β-Ga$_{2}$O$_{3}$ (010) surface without adsorbates, surface Ga atom (bonded to 4 O, and to Cl of the adsorbate; 0.3 Å below the adsorbate-free surface's top heavy atom) beside intact adsorbed MoO2Cl2, surface coverage 0.73 nm⁻² by r2SCAN+rVV10 (remark: the surface is metastable, as it has a lower form; at best metastable, as a reacted form is lower) -> shortest Ga–O bond 1.80 angstrom, d$_{max}$(Ga–O) 2.19 angstrom, bond length between surface Ga and adsorbate Cl 2.29 angstrom
bare InP(110), reaction H2S → SH* + H* (dissociative adsorption), 1.47 nm² cell by transition-state theory on rev-vdW-DF2//r2SCAN+rVV10 (remark: r2SCAN+rVV10 missed its lab check on barriers) -> log10 r (r in s⁻¹ per free site), from the gas phase at 1 Torr and 100 °C 1.9, log10 r (r in s⁻¹ per free site), from the gas phase at 1 Torr and 200 °C 1.9, log10 r (r in s⁻¹ per free site), from the gas phase at 1 Torr and 300 °C 2.0, log10 r (r in s⁻¹ per free site), from the gas phase at 1 Torr and 400 °C 2.1, common logarithm of the rate constant in s⁻¹ for the adsorbed reactant to cross the barrier at 100 °C 2.5, common logarithm of the rate constant in s⁻¹ for the adsorbed reactant to cross the barrier at 200 °C 4.7
interstitial H in amorphous In-Hf oxide (In:Hf = 5:1), mean over sites by HISS (remark: a learned potential made the glass; not checked against measurements) -> +1/-1 charge-state transition level measured downward from the CBM (non-hydride configurations excluded at -1) -0.53 eV
wurtzite gallium nitride (space group P6$_{3}$mc, No. 186), Li–Si defect pair (Li$_{\mathrm{Ga}}$–Si$_{\mathrm{Ga}}$), charge 0, Cs symmetry, local vibrational mode: the 9th highest of 11, in a phonon gap by r2SCAN meta-GGA -> kinetic energy distribution (KED) fraction for the Si atom in the defect 0.42, kinetic energy distribution (KED) fraction for the most strongly contributing of 3 N atoms located 1.79 Å from the defect Si 0.10, fractional contribution to the mode's kinetic energy from the 2nd largest contributor of 3 nitrogen atoms 1.79 Å from the defect's silicon 0.10, kinetic energy distribution (KED) fraction for the 3rd most contributing of 3 N atoms located 1.79 Å from the defect Si 0.07, vibration angle of the defect's Si atom with respect to the c-axis 89 deg
SiH$_{3}$CH$_{3}$ adsorbed on the Si-terminated (10-11) surface of hexagonal MoSi$_{2}$ by r2SCAN+rVV10//rev-vdW-DF2 (remark: the same calculation in rev-vdW-DF2 missed its lab check) -> adsorbate binding energy (negative = attractive) -0.32 eV, formation energy relative to CH$_{4}$(g), SiH$_{4}$(g) and H$_{2}$(g) -0.06 eV
gaseous BiMe, name: methylbismuth by G0W0@ωB97X-D3(BJ)//ωB97X-D3(BJ) (remark: not checked against measurements) -> ionization energy of occupied level 1, counted from the highest, degenerate levels grouped 8.0 eV, ionization energy of occupied level 2, counted from the highest, degenerate levels grouped 9.7 eV, ionization energy of occupied level 3, counted from the highest, degenerate levels grouped 10.1 eV, ionization energy of occupied level 4, counted from the highest, degenerate levels grouped 14.2 eV, ionization energy of occupied level 5, counted from the highest, degenerate levels grouped 16.5 eV, ionization energy of occupied level 6, counted from the highest, degenerate levels grouped 18.4 eV
monoclinic hafnium oxide (space group P2$_{1}$/c, No. 14), Ba–S defect pair (Ba$_{\mathrm{Hf}}$–S$_{\mathrm{O}}$), charge +1, spin 1/2, on the O site with 3 Hf at a mean 2.08 Å, about C1 symmetry, nucleus: Ba with 7 O at 2.34 to 3.36 Å and 1 S at 2.84 Å, part of the defect, 2.84 Å from the atom with the most spin by HSE06 hybrid DFT (remark: this charge is never the stable one) -> atomic spin population (Voronoi partitioning) 0.024 electrons, site-projected net spin of p character (PAW sphere) 0.009 electrons, d-orbital spin population in the atom's PAW sphere 0.012 electrons
bare Cu(111), surface Cu atom (bonded to 9 Cu, and to S of the adsorbate; 0.1 Å above the adsorbate-free surface's top heavy atom) beside intact adsorbed HexSH, coverage 0.67 per nm² by r2SCAN on r2SCAN+rVV10 geometries -> atoms-in-molecules (AIM) charge on Cu in the ground state 0.09 e, final-state partial charge on Cu from Bader analysis, including the charge of the core hole 0.59 e
silicon (space group Fd-3m, No. 227), interstitial Co in the core of the full 60° dislocation, Burgers vector 1/2⟨110⟩, line along ⟨110⟩, glide plane (111), core structure: glide set, with a 5/7 ring and its core atoms paired along the line, one defect per 15.4 Å of line by r2SCAN meta-GGA -> Co nearest-neighbour distance at the dislocation core (q = +1) 2.34 angstrom, Löwdin Q(Co), core site, charge state +1 0.73 e, Hirshfeld moment on the Co atom at the dislocation core (q = +1) 1.50 μ_B, core-centre distance of the minimum-energy site, charge +1 5.0 angstrom, percentage excess in Voronoi volume, in the pristine core, at its preferred site in charge state +1 -4.3 %
amorphous In-Ga-Zn oxide (In:Ga:Zn = 10:1:1), In atom (bonded to 6 O at 2.01 to 2.40 Å), defect-free, quenched sample 7 by LAK on r2SCAN geometries (remark: such values missed their lab check, which had only other elements; a learned potential made the glass) -> C_Q(¹¹⁵In) 255 MHz
uncovered (111) face of aluminum, Cl atom (bonded to Al of the surface) of the adsorbed product of the step TaCl5 → TaCl4* + Cl*, surface coverage 0.91 nm⁻² by PBEsol ΔSCF on r2SCAN+rVV10 geometries (remark: not checked against measurements; the product may have lower forms) -> ΔE$_{B}$(Cl 2p3/2) + Φ(adsorbate-free surface), relative to the average over 5 Cl bonded to Ta in gaseous TaCl$_{5}$ -3.74 eV
hydroxylated α-Al2O3(0001), with 15.3 bridging OH per nm², reaction O-H* + ZrBr4 → O-ZrBr3* + HBr (first ligand exchange), 1.37 nm² cell by rev-vdW-DF2//r2SCAN+rVV10 (remark: r2SCAN+rVV10 missed its lab check on barriers; a higher saddle may lie on the way; no saddle was found) -> energy barrier relative to the adsorbed reactants 1.33 eV
SiO$_{2}$ on Si$_{0.5}$Ge$_{0.5}$(001) pseudomorphic to Si, O atom (bonded to 2 Si at 1.64 to 1.66 Å with an angle of 161°; 2.6 Å from the defect's centre; 2.9 Å into the amorphous SiO2 from the interface) at an O vacancy (charge 0; 2.2 Å into the amorphous SiO2 from the interface) in a stack by r2SCAN ΔSCF on HSE06 geometries (remark: atoms' shifts narrowly missed their lab check; one small model of the interface; the alloy is an ordered stand-in) -> core-level shift (CLS) of O 1s from its mean binding energy inside the pristine (defect-free) amorphous SiO$_{2}$ -0.22 eV
a-SiO$_{2}$ with 2.1 OSiMe3/nm² and 2.1 OH/nm², surface C atom (bonded to 3 H, and to O of the adsorbate; level with the adsorbate-free surface's top heavy atom) beside reacted O3 (turned into CH3O3 (with CH3 from the slab, on Si)), surface coverage 0.69 nm⁻² by HSE06 ΔSCF on r2SCAN+rVV10 geometries (remark: its lab check passed, but had no case like this; one small patch, and a learned potential made the glass; the surface is metastable, as it has a lower form; other products may be lower) -> E$_{B}$(C 1s) (adsorbate-free surface E$_{vac}$ = 0, calibrated to one experimental line) 291.20 eV
gaseous FeOCl2, name: dichlorooxoiron by G0W0@ωB97X-D3(BJ)//ωB97X-D3(BJ) (remark: not checked against measurements) -> ionization energy of occupied level 7, counted from the highest, degenerate levels grouped 12.5 eV, ionization energy of occupied level 8, counted from the highest, degenerate levels grouped 12.6 eV, ionization energy of occupied level 9, counted from the highest, degenerate levels grouped 12.6 eV, ionization energy of occupied level 10, counted from the highest, degenerate levels grouped 13.2 eV, ionization energy of occupied level 11, counted from the highest, degenerate levels grouped 13.2 eV, ionization energy of occupied level 12, counted from the highest, degenerate levels grouped 13.3 eV
dissociation of adsorbed Si$_{2}$H$_{6}$ into adsorbed SiH$_{3}$SiH$_{2}$ and adsorbed H on the Si-terminated (011) surface of PtSi (b < a < c setting) precovered with 15.8 Si per nm², 1.58 nm² of surface per periodic cell by harmonic transition-state theory on rev-vdW-DF2 (remark: this method missed its lab check on clean surfaces' barriers; the search may have missed a lower arrangement of the layer) -> log10 of the forward rate constant in s⁻¹ at 200 °C 4.8, log10 of the forward rate constant in s⁻¹ at 300 °C 5.9, log10 of the forward rate constant in s⁻¹ at 400 °C 6.7, reactive sticking coefficient at 300 °C (log10) -5.6
TaC (space group Fm-3m), free-standing 2.23 nm thick (100) film, 10 atomic layers by PBEsol on rescaled r2SCAN geometries (remark: this method missed its lab check on elements' work functions) -> work function Φ 3.79 eV
amorphous InGaZnO_x (In/Ga/Zn molar ratio 1/3/2), Ga atom (neighbours O at 1.82, 1.86 and 1.93 Å; H at 1.55 Å; nearest metal Ga at 3.20 Å; 1.55 Å from the defect) at an O vacancy with one H 3.9 Å away (charge -1; as H on metal; the missing O was bonded to 2 Ga and 1 Zn; the metals nearest to the vacant site are Zn at 1.2 Å, Ga at 1.8 Å, Ga at 2.2 Å, Zn at 3.1 Å and Zn at 3.6 Å) by r2SCAN meta-GGA (remark: not checked against measurements; a learned potential made the glass; metals trap two of the electrons, and in HSE06 such forms are almost never as stable as charge +1; includes a lasting rearrangement of the glass; without the cell's charged background, about 0.2 eV higher per unit of positive charge; with the core hole its sign may differ) -> initial-state ΔBE(Ga 1s) vs. the Ga mean in the defect-free film -0.26 eV, initial-state Ga 1s core-level binding energy shift relative to the same atom in the defect-free structure 0.04 eV
molybdenum monocarbide (space group P-6m2, No. 187), Sn diffusion via vacancies, substitutional on the C site, paired with a C vacancy, chemical potentials limited by the elemental phases or spontaneous vacancy formation, competing compounds neglected by PBEsol on r2SCAN geometries (remark: the same calculation in r2SCAN missed its lab check; an upper bound; diffusion in real samples may be far faster) -> activation energy for diffusion including vacancy formation in the molybdenum-rich limit 4.10 eV, activation energy for diffusion including vacancy formation in the carbon-rich limit 4.55 eV
molybdenum (space group Im-3m, No. 229), interstitial B paired with interstitial O, supercell: 108 sites, separation: 2.84 Å, shared host neighbors: 2, Mo neighbors: 6 for B, 4 for O by RPBE on rescaled r2SCAN geometries (remark: not checked against measurements; the interaction reaches far, so further shells and periodic images may matter) -> pair binding energy (positive when binding is favorable) 0.361 eV
initially bare m-WO$_{3}$(001) after adsorption of 2.8 HF/nm², reaction HF(g) → HF(surface, split or whole), simulation cell with a 1.08 nm² cross-section parallel to the surface by RPBE//r2SCAN+rVV10 (remark: not checked against measurements) -> cumulative average reaction energy up to this coverage, starting from zero -0.16 eV, incremental reaction energy, averaged from 1.8 per nm² up to this coverage -0.08 eV
clean bixbyite In$_{2}$O$_{3}$(111) surface, F atom (bonded to Mo; one of 4 alike) of intact adsorbed MoF6, surface coverage 0.56 nm⁻² by r2SCAN on r2SCAN+rVV10 geometries (remark: partly dissociated, with a bond stretched by over 18%; at best metastable, as a reacted form is lower; a bond of the surface opens) -> atoms-in-molecules (AIM) charge on F in the ground state -0.54 e, final-state partial charge on F from Bader analysis, including the charge of the core hole 0.06 e, increase in the adsorbate's Bader electron population with the core hole (an overestimate of the charge transfer) 0.31, peak-to-peak variation of the initial-state fluorine 1s shift among like atoms 0.17 eV
HI on Ru(0001) precovered with 1.3 ethylbenzene molecules per nm², 1.59 nm² cell, PhEt: ethylbenzene by r2SCAN+rVV10//rev-vdW-DF2 (remark: the same calculation in rev-vdW-DF2 missed its lab check on clean surfaces) -> adsorbate binding energy (negative = attractive) -0.90 eV
zinc-blende GaAs (space group F-43m), Se on As's site next to a vacancy of As, net spin 0 μB at charge 0 and 1 μB at charge -1 by HSE06 hybrid DFT (remark: one charge is never the lowest (negative U); the same atoms are lower as another defect; it has rearranged away from the named sites; one vibration describes it poorly; such barriers missed their lab check, and real ones can be far lower) -> classical electron capture barrier at charge 0 from the configuration coordinate diagram 0.13 eV, electron capture barrier from Marcus theory (initial charge state 0) 0.01 eV, activation barrier for capture of a hole at charge -1, Marcus model 0.02 eV
near-interface H interstitial in the m-ZrO$_{2}$(001)/a-SiO$_{2}$ stack, depth of 0.7 Å in amorphous SiO$_{2}$ from interface 1, 1 O neighbor(s) in charge state +1, 1 Si neighbor(s) in charge state -1 by HSE06 hybrid DFT (remark: one site in one model) -> net spin magnetic moment in charge state -1 0.00 μ_B, shortest bond distance from the H atom, to a neighbouring Si, charge state -1 1.522 angstrom, IAO charge of the H atom, charge state -1 -0.23 e
reaction Cu(hfac)2* → Cu(CF3C(O)CC(CF3)O)(hfac)* + H* on Al-terminated θ-CuAl2(001) precovered with 10.9 H per nm², 1.83 nm² cell, hfac: hexafluoroacetylacetonate by harmonic transition-state theory on rev-vdW-DF2 (remark: this method missed its lab check on clean surfaces' barriers; the surface itself rearranges; the layer rearranges into a higher form than its reference, and a lower one may exist; it may split as it lands; the barrier may be too high, as the path starts above the reactants' lowest state; a lower path, on which other bonds change too, may exist; may be too fast, as any rise to the separated fragments isn't counted; further bonds break past the saddle) -> log10 of the forward rate constant in s⁻¹ at 200 °C -22.0, log10 of the forward rate constant in s⁻¹ at 300 °C -15.7, log10 of the forward rate constant in s⁻¹ at 400 °C -11.2
MgO (space group Fm-3m), Ga on Mg's site, charge 0, spin 1/2, about Oh symmetry, nucleus: O with 6 Mg at 2.10 to 2.11 Å, 3.64 Å from the atom with the most spin, mean of 8 alike by r2SCAN on HSE06 geometries (remark: this charge is never the stable one) -> C$_{Q}$(¹⁷O) 0.01 MHz, atomic spin population (Voronoi partitioning) 0.001 electrons
all-amorphous HfO$_{2}$-on-In$_{2}$O$_{3}$ stack, In atom (bonded to 5 O at 2.08 to 2.31 Å and 1 S at 2.69 Å; bonded to the added S; 1.1 Å into the amorphous HfO2 from the interface) at an O vacancy with added S (charge +2; 2.6 Å into the amorphous HfO2 from the interface) in a stack by r2SCAN ΔSCF on HSE06 geometries (remark: atoms' shifts narrowly missed their lab check; one small model of the interface; includes a wider rearrangement of the stack) -> In 3d CLS vs. the same atom with the defect absent 0.20 eV
O$_{2}$* dissociation to 2 O* on Rh(111) pre-covered with 9.9 O atoms/nm², 1.01 nm² of surface per periodic cell by harmonic transition-state theory on RPBE//rev-vdW-DF2 (remark: the layer rearranges into a higher form than its reference, and a lower one may exist; the search may have missed a lower arrangement of the layer) -> log10(k$_{rev}$/s⁻¹) at 300 °C, per site at unit coverages -2.8
cubic aluminum antimonide, Gd atom occupying an Al lattice site by G0W0@r2SCAN + r2SCAN+rVV10 relaxation energies (remark: spin-orbit coupling matters here, and is left out; a charge may not be stable; not converged with the cell's size; not checked against measurements; 4f levels left out) -> acceptor ionization energy (0/-1) 1.90 eV
C (space group Fd-3m), Be on C's site next to a vacancy of C, charge -3, spin 1/2, about Cs symmetry, nucleus: C with 4 C at 1.52 to 1.56 Å, 1.52 Å from the atom with the most spin, mean of 2 alike by HSE06 hybrid DFT -> ¹³C Fermi contact term a -13.2 MHz, ¹³C anisotropic hyperfine parameter b (A∥ = a + 2b) 0.67 MHz, atomic spin population (Voronoi partitioning) -0.004 electrons, atomic s spin population ρ$_{s}$ (PAW sphere) -0.002 electrons, site-projected net spin of p character (PAW sphere) -0.009 electrons
PbZrO3 (space group Pbam), interstitial H by HSE06 hybrid DFT -> d$_{min}$(H–O), q = +1 0.96 angstrom, d$_{min}$(H–O), q = -1 2.15 angstrom